DFT results

At the r2SCAN level, UK2TeO7 [#14] shows an occupation n_3p per K atom of 6.0, a centroid of the occupied K 3p PDOS (E_VBM = 0) of -11.61 eV, an occupation n_6d per U atom of 1.7, a centroid of the occupied U 6d PDOS (E_VBM = 0) of -3.36 eV, an occupation n_5f per U atom of 2.5 and a centroid of the occupied U 5f PDOS (E_VBM = 0) of -1.93 eV.
According to r²SCAN+rVV10, RbCuHgSe2 [P2/c] has an occupation n_4p per Se atom of 5.0 and a centroid of the occupied Se 4p PDOS (E_VBM = 0) of -2.34 eV.
According to r2SCAN, Ho(SeO3)F [P21/c] has an occupation n_5d per Ho atom of 1.1, a centroid of the occupied Ho 5d PDOS (E_VBM = 0) of -3.62 eV, an occupation n_4p per Se atom of 2.1, a centroid of the occupied Se 4p PDOS (E_VBM = 0) of -4.69 eV, an occupation n_2p per O atom of 4.9 and a centroid of the occupied O 2p PDOS (E_VBM = 0) of -2.58 eV.
According to r²SCAN+rVV10, MgLa2Sb4 [#115] has an occupation n_5d per La atom of 2.1, a mean energy of the filled lanthanum 5d states measured from the Fermi level of -2.13 eV, an occupation n_4f per La atom of 0.2, a mean energy of the filled lanthanum 4f states measured from the Fermi level of -1.07 eV, an occupation n_5s per Sb atom of 1.6 and a mean energy of the filled antimony 5s states measured from the Fermi level of -8.68 eV.